crystal & space group & functional & result \\
\hline
V2IrPd & Pmmn & r²SCAN & calculated band gap with spin-orbit coupling 0.00 eV \\
Ca5Au3 & I4/mcm & r²SCAN & formation energy -0.71 eV per atom \\
CaYZn2 & Fm-3m & r²SCAN & electrons per atom (filled shells, Y 4d) 2.7; band centre from the Fermi level (filled shells, Y 4d) -1.56 eV; electrons per atom (filled shells, Zn 3d) 10; band centre from the Fermi level (filled shells, Zn 3d) -7.17 eV \\
Na2TaPN4 & I-4 & r²SCAN & cohesive energy with spin-orbit coupling 4.95 eV/atom \\
Rb2Ge2S5 & C2/c & r2SCAN+rVV10 & bulk over shear modulus 2.18; longitudinal sound speed 2.97 km/s; transverse sound speed 1.58 km/s; mean sound speed 1.77 km/s; Debye temperature 173 K; minimum lattice thermal conductivity 0.37 W/(m K) \\
NiRh2Sn4 & C2/m & r²SCAN & volume 19.4 Å³ per atom \\
Rh3PdSn4 & Pm & r²SCAN & unscreened plasma energy of free electrons 4.81 eV; least unscreened plasma energy over polarisations 3.18 eV; lowest plasmon 15.48 eV; sunlight absorbed by an opaque piece 44 %; daylight through a 10 nm film 29 %; width of hyperbolic range 0.00 eV \\
Sr6Co3ScO12 & P1 & r2SCAN+U & formation energy -2.61 eV per atom \\
TiRhPtZn & I-4m2 & r²SCAN & interband ε2 (3 eV) 24; interband ε2 (5 eV) 7.9 \\
RaNiO2 & Cmcm & r2SCAN+U shifted to the HSE06 gap & refractive index at long wavelengths 2.12; electronic permittivity 4.51; refractive index at 589 nm 2.22; birefringence at long wavelengths 0.189; birefringence at 589 nm 0.271; onset of direct absorption at 1 per μm 2.70 eV \\
ordered Mg0.75Zn0.25Rh & R-3m & r²SCAN & mean Bader basin volume (Mg) 5.0 Å³; mean Bader basin volume (Rh) 22.0 Å³; mean Bader basin volume (Zn) 11.7 Å³ \\
LaCoF5 & C2/c & r2SCAN+U & mean spins with what they induce (Co) 3 μB \\